ωB97M-V/SMD//B3LYP-D4 predicts that the cleavage of the Si-N bond in SiF3-N(SiH3)2 (a Si3N4 model cluster) by aqueous F⁻ (1 extra explicit H2O, etchant concentration 1 mol/L, stepwise via adduct) (remark: this method missed its lab check; with so few waters the barrier may be far off; ωB97M-V's Si-N barriers are far below those from measured etch rates) has a gas-phase electronic contribution to the activation free energy at 25 °C of 93.8 kJ/mol, an implicit solvation contribution to the free energy barrier at 25 °C of -24.9 kJ/mol, a ΔZPVE term in ΔG‡ (25 °C) of -5.4 kJ/mol, a thermal contribution to the activation enthalpy (excluding zero-point energy) at 25 °C of -6.4 kJ/mol and an entropy term (-TΔS) of the free energy barrier at 25 °C of 16.1 kJ/mol.
ωB97M-V/SMD//B3LYP-D4 gives the aqueous cleavage of the Si-N bond of Si(OPO(OH)2)(OH)2-NHSiH3 (a cluster model of nitride in phosphoric acid) by HO2⁻ (keeping its O-O bond) (3 added explicit waters, c(etchant) = 1 mol/L, along the associative path) (remark: this method missed its lab check; ωB97M-V's Si-N barriers are far below those from measured etch rates) a gas-phase electronic contribution to the activation free energy at 25 °C of 113.4 kJ/mol, an implicit solvation contribution to the free energy barrier at 25 °C of -63.4 kJ/mol, a ΔZPVE term in ΔG‡ (25 °C) of -3.1 kJ/mol, a thermal contribution to the activation enthalpy (excluding zero-point energy) at 25 °C of -6.1 kJ/mol and an entropy term (-TΔS) of the free energy barrier at 25 °C of 15.4 kJ/mol.
ωB97M-V/SMD//B3LYP-D4 gives H3PO4-induced Hf–O bond scission in Hf(OSiH3)2(OH)-OSiH3 (a cluster representing hafnium silicate) in water (microsolvated by 3 extra waters, 1 mol/L etchant, metal binds the entering ligand first) (remark: this method missed its lab check; the metal has fewer neighbors than in many solids, so may react far more easily than its film; the metal may hold too few waters; ωB97M-V's barriers on metals are below measured ones; forms with a further bridge, which can be much lower, were left out) a gas-phase electronic contribution to the activation free energy at 25 °C of 65.3 kJ/mol, an implicit solvation contribution to the free energy barrier at 25 °C of -14.9 kJ/mol, a ΔZPVE term in ΔG‡ (25 °C) of 3.8 kJ/mol, a thermal contribution to the activation enthalpy (excluding zero-point energy) at 25 °C of -3.7 kJ/mol and an entropy term (-TΔS) of the free energy barrier at 25 °C of 6.5 kJ/mol.
ωB97M-V/SMD//B3LYP-D4 predicts that the acetic acid attack in water that cleaves the Si–O bond of a SiF3-OSi(OH)3 cluster used to model SiO2 (3 added explicit waters, c(etchant) = 1 mol/L, along the associative path) (remark: this method missed its lab check) has a gas-phase electronic contribution to the activation free energy at 25 °C of 13.8 kJ/mol, an implicit solvation contribution to the free energy barrier at 25 °C of -33.8 kJ/mol, a ΔZPVE term in ΔG‡ (25 °C) of 7.2 kJ/mol, a thermal contribution to the activation enthalpy (excluding zero-point energy) at 25 °C of -4.4 kJ/mol and an entropy term (-TΔS) of the free energy barrier at 25 °C of 66.0 kJ/mol.
ωB97M-V/SMD//B3LYP-D4 gives the aqueous oxidation of the Si-Ge bond of Si(GeH3)3-GeH3 (a cluster model of SiGe) by H2O2 with F⁻ (3 further explicit waters, etchant at 1 mol/L, its parts already together, multistep oxidation) (remark: this method missed its lab check; ωB97M-V's barriers for Ge and SiGe are far above those from measured etch rates) a gas-phase electronic contribution to the activation free energy at 25 °C of -22.6 kJ/mol, an implicit solvation contribution to the free energy barrier at 25 °C of 98.9 kJ/mol, a ΔZPVE term in ΔG‡ (25 °C) of -9.5 kJ/mol, a thermal contribution to the activation enthalpy (excluding zero-point energy) at 25 °C of 2.9 kJ/mol and an entropy term (-TΔS) of the free energy barrier at 25 °C of 48.4 kJ/mol.
ωB97M-V/SMD//B3LYP-D4 predicts that Si–N bond cleavage in Si(NH2)2(OH)-NHSiH3 (silicon nitride cluster model) via acid hydrolysis with aqueous H3O⁺ (2 added explicit waters, c(etchant) = 1 mol/L, along the associative path) (remark: this method missed its lab check; probably overstates the barrier, as another protonated group would leave first; ωB97M-V's Si-N barriers are far below those from measured etch rates) has a gas-phase electronic contribution to the activation free energy at 25 °C of 79.6 kJ/mol, an implicit solvation contribution to the free energy barrier at 25 °C of -12.3 kJ/mol, a ΔZPVE term in ΔG‡ (25 °C) of -13.6 kJ/mol, a thermal contribution to the activation enthalpy (excluding zero-point energy) at 25 °C of -5.4 kJ/mol and an entropy term (-TΔS) of the free energy barrier at 25 °C of 12.2 kJ/mol.
ωB97M-V/SMD//B3LYP-D4 predicts that the aqueous cleavage of the Al-P bond of AlCl2(H2O)-PH2 (a cluster model of AlP) by HBr (3 further explicit waters, etchant at 1 mol/L, its parts already together, a path on which the metal first binds the new group) (remark: this method missed its lab check; the metal has fewer neighbors than in many solids, so may react far more easily than its film; the metal may hold too few waters; ωB97M-V's barriers on metals are below measured ones) has a gas-phase electronic contribution to the activation free energy at 25 °C of 46.7 kJ/mol, an implicit solvation contribution to the free energy barrier at 25 °C of -6.4 kJ/mol, a ΔZPVE term in ΔG‡ (25 °C) of 2.5 kJ/mol, a thermal contribution to the activation enthalpy (excluding zero-point energy) at 25 °C of -2.0 kJ/mol and an entropy term (-TΔS) of the free energy barrier at 25 °C of 4.2 kJ/mol.
ωB97M-V/SMD//B3LYP-D4 gives Si–O bond cleavage in Si(OSiH3)3-OH (a cluster model of SiO2) by NH3 in aqueous solution (3 added explicit waters, c(etchant) = 1 mol/L, along the associative path) (remark: this method missed its lab check) a gas-phase electronic contribution to the activation free energy at 25 °C of 33.5 kJ/mol, an implicit solvation contribution to the free energy barrier at 25 °C of 19.6 kJ/mol, a ΔZPVE term in ΔG‡ (25 °C) of 9.9 kJ/mol, a thermal contribution to the activation enthalpy (excluding zero-point energy) at 25 °C of -12.5 kJ/mol and an entropy term (-TΔS) of the free energy barrier at 25 °C of 84.1 kJ/mol.